{"compound": "SrMgPt2Ga2", "space_group": "P-3m1", "method": "r2SCAN", "Re(ε) at 633 nm": -2.7, "imaginary part of the dielectric function at 633 nm": 12}
{"compound": "TaNiAu", "space_group": "Imm2", "method": "r2SCAN", "Re(ε) at 633 nm": 13, "imaginary part of the dielectric function at 633 nm": 20}
{"compound": "Au2ZnGa2", "space_group": "P63/mmc", "method": "r2SCAN", "Re(ε) at 633 nm": -9.8, "imaginary part of the dielectric function at 633 nm": 18}
{"compound": "Ca3Pd4Ga4", "space_group": "I-43m", "method": "r2SCAN", "Re(ε) at 633 nm": -11, "imaginary part of the dielectric function at 633 nm": 7.9}
{"compound": "Y2GeSi", "space_group": "Amm2", "method": "r2SCAN", "Re(ε) at 633 nm": 6.5, "imaginary part of the dielectric function at 633 nm": 13}
{"compound": "Sr2Au4Ge3Sb", "space_group": "P-4m2", "method": "r2SCAN", "Re(ε) at 633 nm": -2.9, "imaginary part of the dielectric function at 633 nm": 11}
{"compound": "Y3Mg4S8", "space_group": "C2/m", "method": "r2SCAN", "Re(ε) at 633 nm": 4.3, "imaginary part of the dielectric function at 633 nm": 0.26}
{"compound": "V4O9", "space_group": "Pnma", "method": "r2SCAN+U", "Re(ε) at 633 nm": 4.9, "imaginary part of the dielectric function at 633 nm": 1.8}
{"compound": "HoB6", "space_group": "Pm-3m", "method": "r2SCAN", "Re(ε) at 633 nm": 0.08, "imaginary part of the dielectric function at 633 nm": 0.94}
{"compound": "Ba2Pd4BiSb3", "space_group": "P-4m2", "method": "r2SCAN+rVV10", "Re(ε) at 633 nm": -6.0, "imaginary part of the dielectric function at 633 nm": 7.9}
{"compound": "Ca3Ni2Si4", "space_group": "C2/m", "method": "r2SCAN", "Re(ε) at 633 nm": 0.50, "imaginary part of the dielectric function at 633 nm": 11}
{"compound": "Pd6CuGa2", "space_group": "P42/mnm", "method": "r2SCAN", "Re(ε) at 633 nm": -8.0, "imaginary part of the dielectric function at 633 nm": 18}
{"compound": "LiBa2AlSi2", "space_group": "Ibam", "method": "r2SCAN", "Re(ε) at 633 nm": 14, "imaginary part of the dielectric function at 633 nm": 16}
{"compound": "ZnZr4N3", "space_group": "P63/mmc", "method": "r2SCAN", "Re(ε) at 633 nm": -3.4, "imaginary part of the dielectric function at 633 nm": 18}
{"compound": "HfPt2Cu", "space_group": "Pmmn", "method": "r2SCAN", "Re(ε) at 633 nm": 1.7, "imaginary part of the dielectric function at 633 nm": 22}
{"compound": "LaMgAuSi2", "space_group": "I-4m2", "method": "r2SCAN", "Re(ε) at 633 nm": 7.1, "imaginary part of the dielectric function at 633 nm": 17}
{"compound": "NbPd8Cu2", "space_group": "C2/m", "method": "r2SCAN", "Re(ε) at 633 nm": -13, "imaginary part of the dielectric function at 633 nm": 32}
{"compound": "WPd6Zn", "space_group": "P4/mmm", "method": "r2SCAN", "Re(ε) at 633 nm": 5.8, "imaginary part of the dielectric function at 633 nm": 40}
{"compound": "Sc4MgAg3", "space_group": "Pmmm", "method": "r2SCAN", "Re(ε) at 633 nm": -2.7, "imaginary part of the dielectric function at 633 nm": 10}
{"compound": "Hf2CoIr", "space_group": "P4/mmm", "method": "r2SCAN", "Re(ε) at 633 nm": 3.0, "imaginary part of the dielectric function at 633 nm": 15}
{"compound": "Y3Mg3CuAgAl", "space_group": "P-6", "method": "r2SCAN", "Re(ε) at 633 nm": -9.4, "imaginary part of the dielectric function at 633 nm": 19}
{"compound": "BaMgPdAu", "space_group": "R3m", "method": "r2SCAN", "Re(ε) at 633 nm": -6.9, "imaginary part of the dielectric function at 633 nm": 10}
{"compound": "BaCu12Si6", "space_group": "R-3m", "method": "r2SCAN", "Re(ε) at 633 nm": -0.48, "imaginary part of the dielectric function at 633 nm": 18}
{"compound": "MgWB4", "space_group": "Immm", "method": "r2SCAN", "Re(ε) at 633 nm": -2.0, "imaginary part of the dielectric function at 633 nm": 9.5}
{"compound": "BaPd2AsP", "space_group": "I4/mmm", "method": "r2SCAN", "Re(ε) at 633 nm": 0.94, "imaginary part of the dielectric function at 633 nm": 9.8}
{"compound": "Cu2Au6Ga", "space_group": "P42/mnm", "method": "r2SCAN", "Re(ε) at 633 nm": -13, "imaginary part of the dielectric function at 633 nm": 6.1}
{"compound": "Au2P2S6", "space_group": "C2/m", "method": "r2SCAN+rVV10", "Re(ε) at 633 nm": 5.6, "imaginary part of the dielectric function at 633 nm": 2.7}
{"compound": "TbCu2In", "space_group": "Fm-3m", "method": "r2SCAN", "Re(ε) at 633 nm": 3.4, "imaginary part of the dielectric function at 633 nm": 15}
{"compound": "ThRhSn", "space_group": "P-62m", "method": "r2SCAN", "Re(ε) at 633 nm": 6.6, "imaginary part of the dielectric function at 633 nm": 25}
{"compound": "Hf2ZrRu3", "space_group": "P-3m1", "method": "r2SCAN", "Re(ε) at 633 nm": 6.6, "imaginary part of the dielectric function at 633 nm": 24}
{"compound": "Mg2Ru2SnGe", "space_group": "P4mm", "method": "r2SCAN", "Re(ε) at 633 nm": -0.77, "imaginary part of the dielectric function at 633 nm": 19}
{"compound": "Y5Cu3", "space_group": "P4/mmm", "method": "r2SCAN", "Re(ε) at 633 nm": -6.2, "imaginary part of the dielectric function at 633 nm": 12}